According to DFT (LDA), a neutral La antisite on the Ga site in La2Cu3Ga in Fmmm (vs. pure elements, 36 atoms/cell) (remark: doubtful: it includes the strain energy of another functional's geometry) has a defect formation enthalpy ΔH_f of 1.63 eV.
According to PET-OMat-S (machine-learned potential), a neutral Zr vacancy (6-fold site) in Zr4AuN3 in P63/mmc (vs. pure elements, 48 atoms/cell) has a defect formation enthalpy ΔH_f of 3.49 eV.
According to MACE-MPA-0 (machine-learned potential), a neutral Al vacancy in Mg2NiAl3 in P63/mmc (vs. pure elements, 36 atoms/cell) has a defect formation enthalpy ΔH_f of 0.74 eV.
At the DFT (LDA) level, a neutral Pd-on-Se antisite in Pd2Se3 in R-3c (30-atom cell, Se-rich) (remark: doubtful: it includes the strain energy of another functional's geometry) shows a defect formation enthalpy ΔH_f of 2.24 eV.